DFT results

Crystal, Symmetry, System, Theory, DOS near EF (about ±0.4 eV) [states/eV per atom]
Ti2BN, No. 63, "neutral B on the N site (B_N), cell size N_atoms = 32", r²SCAN+rVV10, 0.328